First-principles data

As2Ge2NbZr (P4mm, #99) by PBEsol => lowest q = 0 optical phonon frequency ν_opt (minus sign if imaginary) 103.7 1/cm
hexagonal Ga2S3, +2% (0001) biaxial strain by PBEsol => lowest q = 0 optical phonon frequency ν_opt (minus sign if imaginary) 42.67 1/cm, relative permittivity ε_r (electronic contribution, averaged over directions) 6.105, n_avg (long-wavelength limit, mean over directions) 2.471, double refraction (n_e − n_o) 0.038 [lab value: unstrained Ga2S3 (β, monoclinic, Cc): size of the birefringence 0.0239 (single crystal); unstrained Ga2S3 (γ, F-43m): electronic permittivity 5.8 (298 K, infrared reflectivity)]
AgCuS (P63/mmc), on the lattice of NaCuS by r2SCAN => lowest q = 0 optical phonon frequency ν_opt (minus sign if imaginary) -39.80 1/cm
MgNi2P2 (I4/mmm, #139) by PBEsol => lowest q = 0 optical phonon frequency ν_opt (minus sign if imaginary) 131.7 1/cm, ρ_ph(300 K) in the ab plane 19.66 μΩ-cm, c-axis ρ_e-ph at 300 K 10.75 μΩ-cm, total EPC strength λ 0.337, electronic mean free path at T = 300 K 7.959 nm
CdLi2S4Sn (I-42m, #121), -1.5% (001) biaxial strain by PBEsol => lowest q = 0 optical phonon frequency ν_opt (minus sign if imaginary) 69.26 1/cm, relative permittivity ε_r (electronic contribution, averaged over directions) 5.256, n_avg (long-wavelength limit, mean over directions) 2.293, double refraction (n_e − n_o) -0.082
Zr3Ir2CuAl3 (P-62m) by PET-MAD-S 1.6 (machine-learned potential) => lowest q = 0 optical phonon frequency ν_opt (minus sign if imaginary) 120.4 1/cm
chalcopyrite CuInS2 (I-42d) by LDA => lowest q = 0 optical phonon frequency ν_opt (minus sign if imaginary) 75.77 1/cm
CuK4O2RbTe (P4/mmm, #123), constrained to the RbK4CuO2Se lattice by r2SCAN => lowest q = 0 optical phonon frequency ν_opt (minus sign if imaginary) 67.90 1/cm, relative permittivity ε_r (electronic contribution, averaged over directions) 3.258, n_avg (long-wavelength limit, mean over directions) 1.805